Calculated properties

With DFT-PBE, we obtain for a sheet of Hf4SeS7 (remark: doubtful) an electron affinity of 5.11 eV.